manganese gallium selenide (MnGa2Se4) (space group #111), (110) surface plane, half a plane of MnSe2 termination above Se by r²SCAN+rVV10 -> outer atoms move out from slab middle (Mn) -0.33 Å, outer atoms move out from slab middle (Se) -0.02 Å